Formula & Symmetry & System & Theory & Cleavage energy [J/m2] \\
\hline
hafnium tantalum vanadium sulfide (HfTaV$_{2}$S$_{8}$) & P2/m & 2D slab, 1 layer & rev-vdW-DF2 & 0.40 \\
MoTe$_{2}$ (molybdenum ditelluride) & P6$_{3}$mc & 2D slab, 3 layers & LDA & 0.18 \\